Computed values

- YTiF6 [Fm-3m], (001) surface, 12.4 Å film: HSE06 largest spin moment on one atom 0.792 μB
- Ta3Nb3AsP5 [P1], neutral Ta vacancy (next to 4 As and 2 P), 48-atom cell, from the pure elements: HSE06 (remark: doubtful: it includes the strain energy of another functional's geometry) defect formation energy 4.12 eV
- Co3Zn [P4/mmm], (110) surface, 3.6 Å film: PET-OMat-S (machine-learned potential) surface energy 2.03 J/m²
- Pd5Ni [P4/mmm]: LDA density of states within about 0.2 eV of the Fermi level 1.945 states/eV per atom, spin polarisation near the Fermi level -31.79 %, largest spin moment on one atom 0.851 μB
- MgSc2Zn [P4mm]: PBEsol (remark: without LO-TO splitting) top optical phonon 238 cm⁻¹
- B2 NpTe, (110) facet, 15.7 Å slab: PBEsol work function 3.34 eV
- ZrMn6GaGe5 [P-6m2], substitutional aluminum on the germanium site (Al_Ge) (site 4 of 4), 1/15 substitution: r2SCAN density of states within about 0.4 eV of the Fermi level 0.470 states/eV per atom, spin polarisation near the Fermi level -22.06 %, net spin moment of the cell 39.36 μB, largest spin moment on one atom 2.571 μB
- Ni4SnGeS8 [F-43m]: r²SCAN+rVV10 energy of formation -0.41 eV per atom
- MgPb3S3Se [R3m], neutral vacant selenium site (Vac_Se), supercell size: 32 atoms: HSE06 calculated widest gap near the Fermi level 0.698 eV, calculated gap between filled and empty levels 0.698 eV
- TaNb4TiC3 [Cm]: r2SCAN lattice constant a 15.97 Å, lattice constant b 3.149 Å, lattice constant c 4.965 Å
- CdCoOS, (100) film, about 11 Å thick (on the ordered crystal's own axes), with Zn for the outermost Cd: HSE06 (remark: doubtful: the cells may differ in a second way, such as a distortion that only some of them made, so their differences needn't come from the stated change) largest spin moment on one atom 2.526 μB
- Ba2IrO3 [Immm], (010) surface, 8.0 Å film: PBEsol density of states within about 0.2 eV of the Fermi level 0.429 states/eV per atom
- Au13Ag3 [Amm2]: MS1 (remark: doubtful) density of states within about 0.4 eV of the Fermi level 0.274 states/eV per atom
- MgZn2S3 [Cmc21], (100) surface, 5.8 Å film: MACE-MPA-0 (machine-learned potential) surface energy 0.39 J/m²
- AgPSe [Pnma], (100) facet, 18.4 Å slab: LDA density of states within about 0.2 eV of the Fermi level 0.149 states/eV per atom
- SrLaCuTe3 [P21/m], (010) facet, 4.4 Å slab: WC electron affinity 3.00 eV